DFT results

| Crystal | Method | Remark | Result |
|---|---|---|---|
| stannite-type silver zinc tin sulfide (001) with a hexagonal NbAu2(11-20) overlayer | r²SCAN+rVV10 | - | minimum atom–atom distance between film and substrate 2.45 Å; interfacial dipole 0.23 eV |
| rock salt-type tantalum nitride (110) covered by scandium trialuminide (111) | r²SCAN+rVV10 | - | equilibrium interfacial distance d_0 2.09 Å |
| tetragonal zirconia-type hafnium oxide (001) covered by tin(100) | r²SCAN+rVV10 with HSE06 band edges | - | barrier height Φ_Bn 1.62 eV |
| iridium/a-HfO2 interface | r²SCAN | a learned potential made the glass | vacuum work function of the electrode cleaved from the insulator 5.247 eV; unrelaxed W_ad 1.911 J m-2 |
| β-Al0.25Ga1.75O3/β-Al0.75In0.25GaO3 on β-Al0.75In0.25GaO3(−201) | a dielectric-dependent hybrid with spin–orbit coupling | - | conduction band step from β-Al0.25Ga1.75O3 to β-Al0.75In0.25GaO3 0.375 eV; computed band gap of β-Al0.25Ga1.75O3 5.228 eV; computed band gap of β-Al0.75In0.25GaO3 5.516 eV |
| amorphous SiO2/largely crystalline HfO2 with a mixed oxide layer of 75% Rb and 25% U | r²SCAN with HSE06's opening | a learned potential made the glass | computed E_g(slab) 2.943 eV |
| tetragonal titanium trialuminide (112)/wurtzite-derived Zn2PN3(100) Schottky contact | r²SCAN+rVV10 with HSE06 band edges | this method failed a lab check: a barrier's change between two metals on one substrate | barrier height Φ_Bn 1.70 eV; barrier height Φ_Bp 2.52 eV |
| hexagonal niobium nitride (10-10) with a cubic Laves phase HfMo2(110) overlayer | r²SCAN+rVV10 | - | interface separation energy 4.04 J m-2; minimum atom–atom distance between film and substrate 1.99 Å; contact potential difference -1.40 eV |
| crystalline Ti on amorphous ZrO2 with 4.5 O/nm² between them | r²SCAN | a learned potential made the glass; this method failed its lab check | effective workfunction Φ_eff 3.554 eV |
| zinc oxide (0001)/WRh3 interface | r²SCAN with HSE06 band edges | this method failed its lab check | barrier height Φ_Bn 0.90 eV; barrier height Φ_Bp 1.60 eV |
| 3C-SiC(001)/IrSn2 interface | r²SCAN | - | interfacial energy 1.56 J m-2 |
| tetragonal AlInAs2(100) [zincblende (110)] with a hexagonal LaCu2(10-10) overlayer | r²SCAN+rVV10 | - | minimum atom–atom distance between film and substrate 2.39 Å; interfacial dipole -0.58 eV |